Simulation summary

Crystal & Case & Theory & Remark & Result \\
\hline
clean, 2×1-reconstructed (001) face of silicon & band of the rock of CH3 bonded to Si (mixed with the wag of SiH2 bonded to C and Ge; 2 modes per cell) at the reacting site after the step SiH3CH3(g) → SiH2CH3* + H* (at neighbouring atoms of two dimers in one row (bare Ge and bare Ge)), cell area 2.4 nm² & DFT-PBEsol & not checked against measurements; the product may have lower forms; rough, from few k-points & I$_{IR}$ per cell (in-plane, x + y) 250 km/mol \\
α-cristobalite SiO$_2$(101) surface with 4.9 single silanol groups per nm² & band of the bend of CH bonded to two C (mixed with the motion of the slab's own bonds; the 7th highest in wavenumber of 7 such; one mode per cell) at the reacting site after the step O-H* + SiPh(OMe)3 → O-SiPh(OMe)2* + MeOH, cell area 1.6 nm² & DFT-PBEsol & not checked against measurements; the product may have lower forms; less sure, as it couples to atoms that were held & IR intensity per cell with the field normal to the surface 2.1 km/mol \\